First-principles data

Os4Ga2Al2Ge3 (#116)
functional: DFT-r2SCAN
shear elastic modulus: 107 GPa
E-modulus: 273 GPa

Mn2Si (P63/mmc)
functional: r2SCAN, for the best-conducting or the mean polarisation
remark: above a zero of ε1 at 3.07 eV that is too damped to count
lowest plasmon energy (best-conducting or mean polarization): 19.97 eV

CaTiSiO5 (C2/c), (100) surface
functional: DFT-r2SCAN
ionisation energy: 6.9 eV

ScRu3C (#221)
functional: r2SCAN, with independent particles
optical constant k of the film at 365 nm: 3.76
365 nm refractive index (RI) of the film: 3.81